First-principles data

DFT-r2SCAN gives an O atom (neighbours Ga at 1.81 Å (which has 4 O), Zn at 1.97 Å (5 O), In at 2.05 Å (4 O); 3.57 Å from the defect) at an O vacancy holding one H (charge 0; as H on metal; the missing O was bonded to 2 In, 1 Ga and 1 Zn; nearest metals In at 1.6 Å, Ga at 2.3 Å, Zn at 2.3 Å, In at 2.4 Å and Ga at 3.4 Å) in a-InGaZnO4 cooled at a rate of 3 × 10¹² K/s (remark: not checked against measurements; a learned potential made the glass; it may ionize in a larger cell; this form is never the stable one in HSE06) an isotropic ¹⁷O hyperfine coupling of -53.1 MHz, a principal ¹⁷O hyperfine value (smallest in size) of -41.4 MHz, a principal ¹⁷O hyperfine value (middle in size) of -41.7 MHz and a principal ¹⁷O hyperfine value (largest in size) of -76.0 MHz.